HSE06 gives a C–C defect pair (C$_{\mathrm{N}}$–C$_{\mathrm{N}}$) in wurtzite aluminium nitride (charge +3, spin 1/2, about Cs symmetry, nucleus: N with 5 Al at 1.87 to 2.19 Å, 4.34 Å from the atom with the most spin) a nitrogen-14 hyperfine interaction tensor eigenvalue closest to zero of 2.54 MHz, a principal component of A(¹⁴N) with the second-largest magnitude of 2.60 MHz, an A(¹⁴N) principal value (largest in magnitude) of 5.09 MHz and a core contribution to A$_{iso}$(¹⁴N) of -0.72 MHz. HSE06 predicts that a C–Mg defect pair (C$_{\mathrm{B}}$–Mg$_{\mathrm{B}}$) in h-boron nitride (space group P6$_{3}$/mmc) (at the measured lattice, charge +1, spin 1/2, about C1 symmetry, nucleus: N with 2 B at 1.42 to 1.43 Å and 1 Mg at 1.97 Å, with the most spin) has a nitrogen-14 hyperfine interaction tensor eigenvalue closest to zero of 15.3 MHz, a principal component of A(¹⁴N) with the second-largest magnitude of 17.0 MHz, an A(¹⁴N) principal value (largest in magnitude) of 104 MHz and a core contribution to A$_{iso}$(¹⁴N) of -28.8 MHz.